First-principles data

1. tetragonal Ti2Fe2RhPtAl2 (space group P-4m2): MS-B86bl density of states within about 0.4 eV of the Fermi level 0.350 states/eV per atom, spin polarisation near the Fermi level 85.89 %, largest spin moment on one atom 0.948 μB
2. trigonal Pt2ZnGa2 (space group P-3m1): r2SCAN+SOC density of states within about 0.4 eV of the Fermi level 0.302 states/eV per atom
3. MgScCu2Ga2 (space group P-3m1): r2SCAN+rVV10 density of states within about 0.4 eV of the Fermi level 0.397 states/eV per atom
4. orthorhombic LaCo2AsN (space group Cmcm): PBEsol density of states within about 0.4 eV of the Fermi level 0.806 states/eV per atom, spin polarisation near the Fermi level -6.76 %, largest spin moment on one atom 0.615 μB
5. Hf4FePt (space group P4/mcc): HSE06 density of states within about 0.4 eV of the Fermi level 0.687 states/eV per atom
6. kotulskite (PdTe) (space group P63/mmc), Mg substituting for Pd, 1 in 16: optB88-vdW density of states within about 0.4 eV of the Fermi level 0.524 states/eV per atom
7. orthorhombic ScCu2Si (space group Cmcm), As substitutional on Si (As(Si)), substituted fraction x = 1/8: vdW-DF2 density of states within about 0.4 eV of the Fermi level 0.421 states/eV per atom
8. tetragonal Mg4Sc5Ni (space group P4/mmm): MS-B86bl density of states within about 0.4 eV of the Fermi level 0.894 states/eV per atom